When a film, in (001) orientation, of ScZnIn$_{2}$ (t$_{film}$ ≈ 7 Å, surface ∥ parent {0001}_hex, Ga replacing the outermost In) is calculated with r2SCAN, the D(E) averaged from about 0.2 eV below to about 0.2 eV above E$_{F}$ is 0.572 states/eV per atom.
When a Ta-for-Ge substitution ($\mathrm{Ta_{Ge}}$) in Gd$_{2}$GeO$_{5}$ (P2$_{1}$/c, monoclinic) (1/4 substitution) is calculated with N12-SX, the computed largest spacing between adjacent energy levels near the Fermi level is 5.049 eV and the computed E$_{gap}$ (HOMO-LUMO) is 0.000 eV.
When Y$_{3}$Sn$_{2}$Ge$_{2}$ (Cmcm, orthorhombic) is calculated with PBEsol, the computed energy gap is 0.00 eV.
When a film, in (110) orientation, of WIr$_{2}$Al (~10 Å thick, outermost Al replaced by Ni) is calculated with HSE06, the workfunction is 4.96 eV.
We ran r2SCAN on a neutral Mn vacancy in CeCr4Mn3O12 (Im-3) (40-atom cell) (remark: not the ground state) and found that its D(E) averaged from about 0.4 eV below to about 0.4 eV above E$_{F}$ is 0.292 states/eV per atom, its electron spin polarization in an energy window around E$_{F}$ is 97.10 %, its total magnetization of the cell is 43 μ_B and its largest atomic spin magnetic moment is 3.872 μ_B.
We ran PBEsol on Au$_{4}$InSn$_{2}$ (Pbam, orthorhombic) and found that its formation energy per atom is -0.11 eV/atom.
We ran vdW-DF-C09 on a neutral In vacancy ($\mathrm{V_{In}}$) in In$_{2}$GaAl$_{4}$P$_{7}$ (Imm2, orthorhombic) (pure-element reservoirs, 28-atom supercell) (remark: doubtful: it includes the strain energy of another functional's geometry) and found that its defect formation energy is 3.90 eV.
We ran r2SCAN on the TaWN$_{2}$ (110) surface (Cmc2$_{1}$, orthorhombic) (4.1 Å thick film) and found that its D(E) averaged from about 0.2 eV below to about 0.2 eV above E$_{F}$ is 0.522 states/eV per atom.
We ran HSE06 on the HgGeS (11$\bar{2}$0) surface (P3m1, trigonal) (5.3 Å thick film) and found that its electron affinity χ is 4.01 eV.
When In$_{2}$GeSTe$_{2}$ (I4mm, tetragonal) is calculated with SG4 (remark: doubtful: it includes the strain energy of another functional's geometry), the formation energy per atom is -0.20 eV/atom.
When CsVN$_{2}$ (Fd$\bar{3}$m, cubic) is calculated with MACE-MPA-0 (machine-learned potential), the formation energy per atom is -0.76 eV/atom.
When RbAlO2 (I-42d) is calculated with r2SCAN+D3(BJ)-ATM, the hole effective mass (harmonic mean over directions) is 1.822 mₑ.
When HfZrNb$_{2}$Se$_{6}$Te$_{2}$ (Pm, monoclinic) is calculated with revTPSS (remark: doubtful: it includes the strain energy of another functional's geometry), the formation energy per atom is -0.98 eV/atom.
When the Sc$_{2}$Rh$_{3}$Ga (10$\bar{1}$0) surface (P$\bar{3}$m1, trigonal) (11.4 Å thick film) is calculated with rMS-RPBEl (remark: doubtful: it includes the strain energy of another functional's geometry), the surface formation energy is 1.99 J/m².
We ran PBEsol on a neutral Sr-on-Na antisite ($\mathrm{Sr_{Na}}$) in NaSr$_{2}$RuO$_{6}$ (P2$_{1}$/c, monoclinic) (pure-element reservoirs, 40-atom supercell) and found that its defect formation energy is -2.81 eV.
We ran r2SCAN+rVV10 on Ba$_{2}$CaPbTi$_{4}$O$_{12}$ (Fmm2, orthorhombic) (remark: doubtful: the cell and its end members may not have kept one structure) and found that its enthalpy of mixing ΔH$_{mix}$ from the Pmm2 end members BaPbTi$_{2}$O$_{6}$ and BaCaTi$_{2}$O$_{6}$ is 1.227 meV per atom.
We ran LDA on Ta substituting for Ti (site 2 of 2) in CaTi3Bi4 (Fmmm) (1 in 12) and found that its D(E) averaged from about 0.4 eV below to about 0.4 eV above E$_{F}$ is 0.531 states/eV per atom.
When BaNi$_{2}$SnSb (P4/nmm, tetragonal) is calculated with r2SCAN, the formation energy per atom is -0.50 eV/atom.
When the Co$_{2}$PdNi (11$\bar{2}$0) surface (P$\bar{6}$m2, hexagonal) (7.7 Å thick film) is calculated with HSE06, the D(E) averaged from about 0.2 eV below to about 0.2 eV above E$_{F}$ is 0.219 states/eV per atom, the electron spin polarization in an energy window around E$_{F}$ is -3.45 % and the largest atomic spin magnetic moment is 2.248 μ_B.
When Fe$_{6}$Co$_{4}$PdNi (P4mm, tetragonal) is calculated with LDA, the D(E) averaged from about 0.4 eV below to about 0.4 eV above E$_{F}$ is 1.000 states/eV per atom, the electron spin polarization in an energy window around E$_{F}$ is -62.38 % and the largest atomic spin magnetic moment is 2.838 μ_B.
We ran WC on a Nb-for-Al substitution ($\mathrm{Nb_{Al}}$) in Ti$_{3}$AlC (Pm$\bar{3}$m, cubic) (x_Nb = 25%) and found that its D(E) averaged from about 0.4 eV below to about 0.4 eV above E$_{F}$ is 0.789 states/eV per atom.
When a neutral Nb vacancy ($\mathrm{V_{Nb}}$) in LaHfNbN$_{3}$ (P2$_{1}$/m, monoclinic) (24-atom simulation cell) is calculated with r2SCAN+SOC, the D(E) averaged from about 0.4 eV below to about 0.4 eV above E$_{F}$ is 0.244 states/eV per atom.
When Sr6CSeCl6 (P4/mmm) is calculated with PBE0, the computed largest spacing between adjacent energy levels near the Fermi level is 0.683 eV and the computed E$_{gap}$ (HOMO-LUMO) is 0.683 eV.
We ran PET-OMAD-S (machine-learned potential) on Pb$_{3}$ZnSTe$_{2}$Se (Pm, monoclinic) and found that its v$_{t}$ (polycrystal) is 1.322 km/s and its Debye temperature from elastic constants is 142.0 K.
We ran PBEsol on MgYPd (P$\bar{6}$2m, hexagonal) and found that its volume per atom is 21.0 Å³ per atom.
We ran r2SCAN on CaPdSnGe (Cmc21) and found that its computed energy gap is 0.00 eV.
When the (100) surface of LaRh4Ge2 (P42/mnm) (11.6 Å film) is calculated with r2SCAN, the D(E) averaged from about 0.2 eV below to about 0.2 eV above E$_{F}$ is 0.609 states/eV per atom.
We ran PBEsol on Hf$_{4}$CoP (P4/mcc, tetragonal) and found that its computed energy gap is 0.00 eV.
When the LaRhNiGa$_{2}$ (100) surface (P4/nmm, tetragonal) (6.4 Å thick film) is calculated with BEEF-vdW (remark: doubtful: it includes the strain energy of another functional's geometry), the surface formation energy is 1.25 J/m².
When B$_{4}$P$_{2}$AsSb (R3m, rhombohedral) is calculated with r2SCAN+D4, the m$_{e}$* is 0.31 mₑ.
We ran r2SCAN on a neutral Mn vacancy in HfMn2Pt9 (P4/mmm) (24-atom cell) and found that its D(E) averaged from about 0.4 eV below to about 0.4 eV above E$_{F}$ is 0.728 states/eV per atom, its electron spin polarization in an energy window around E$_{F}$ is 12.07 %, its total magnetization of the cell is 13.25 μ_B and its largest atomic spin magnetic moment is 4.210 μ_B.
We ran LDA on the titanium monoaluminide (0001) surface (R$\bar{3}$m, rhombohedral) (9.1 Å thick film) and found that its D(E) averaged from about 0.2 eV below to about 0.2 eV above E$_{F}$ is 0.511 states/eV per atom.